An ordered monolayer of the sulfonic acid C18H38O3S (R-SO3H → RSO3* + ½ H2, R = octadecyl) on bare Al(111) (4.84 molecules per nm², 1 per cell) was studied in r²SCAN+rVV10 on rev-vdW-DF2 geometries (remark: not checked against measurements), where its work function of the uncoated surface equals 4.21 eV.
An ordered monolayer of the amine C10H6F17N (R-NH2 → RNH2*, R = 1H,1H,2H,2H-perfluorodecyl) on bare (100)-oriented copper surface (2.63 molecules per square nanometre, with 1 in the computational cell) was studied in optB88-vdW on rev-vdW-DF2 geometries (remark: not checked against measurements; noisy by about 0.05 eV), where its work function of the uncoated surface equals 4.85 eV.
An ordered monolayer of the phosphonic acid C18H39O3P (R-PO(OH)2 → RPO3* + H2, R = octadecyl) on bare (111)-oriented nickel surface (3.85 molecules per square nanometre, with 1 in the computational cell) was studied in optB88-vdW on rev-vdW-DF2 geometries (remark: not checked against measurements; noisy by about 0.05 eV), where its work function of the uncoated surface equals 5.39 eV.
An ordered monolayer of the phosphonic acid C8H19O3P (R-PO(OH)2 → RPO3* + H2, R = octyl) on pristine RuAl(110) (3.19 molecules per square nanometre, with 2 in the computational cell) was studied in BEEF-vdW on rev-vdW-DF2 geometries (remark: not checked against measurements; r2SCAN+rVV10's magnetism here may be an artefact), where its work function of the uncoated surface equals 4.91 eV.
Within r²SCAN+rVV10 on rev-vdW-DF2 geometries, an ordered monolayer of the amine C8H19N (R-NH2 → RNH2*, R = octyl) on bare (111)-oriented silver surface (3.97 molecules per square nanometre, with 2 in the computational cell) (remark: not checked against measurements) is found to have a work function of the uncoated surface of 4.53 eV.
An ordered monolayer of the phosphonic acid C11H25O4P (R-PO(OH)2 → RPO3H* + ½ H2, R = 11-hydroxyundecyl) on bare Pt(111) (5 molecules per nm², 1 per cell) was studied in rev-vdW-DF2 (remark: not checked against measurements), where its work function of the uncoated surface equals 5.98 eV.
An ordered monolayer of the carboxylic acid C7H6O2 (R-COOH → RCOO* + ½ H2, R = phenyl) on bare Ir(111) (5.24 molecules per nm², 2 per cell) was studied in optB88-vdW on rev-vdW-DF2 geometries (remark: not checked against measurements; noisy by about 0.05 eV), where its work function of the uncoated surface equals 5.78 eV.
An ordered monolayer of the thiol C6H5F9S (R-SH → RS* + ½ H2, R = 1H,1H,2H,2H-perfluorohexyl) on pristine TiN(100) (3.74 molecules per square nanometre, with 2 in the computational cell) was studied in optB88-vdW on rev-vdW-DF2 geometries (remark: not checked against measurements; noisy by about 0.05 eV), where its work function of the uncoated surface equals 3.18 eV.
An ordered monolayer of the carboxylic acid C12H24O2 (R-COOH → RCOO* + ½ H2, R = undecyl) on bare (110)-oriented tantalum surface (3.72 molecules per square nanometre, with 2 in the computational cell) was studied in rev-vdW-DF2 (remark: not checked against measurements), where its work function of the uncoated surface equals 5.06 eV.
Within optB88-vdW on rev-vdW-DF2 geometries, an ordered monolayer of the phosphonic acid C18H39O3P (R-PO(OH)2 → RPO3H* + H*, R = octadecyl, H* on a surface anion) on bare RuO2(110) (3.4 molecules per nm², 2 per cell) (remark: not checked against measurements; r2SCAN+rVV10's magnetism here may be an artefact; noisy by about 0.05 eV) is found to have a work function of the uncoated surface of 5.76 eV.